DFT results

When PbSn3Te2Se2 (Cmmm, orthorhombic) is calculated with DFT (r2SCAN) (remark: doubtful: the cell and its end members may not have kept one structure), the mixing energy relative to PbSn3Te4 and PbSn3Se4 in the Cmmm structure is 41.10 meV/atom.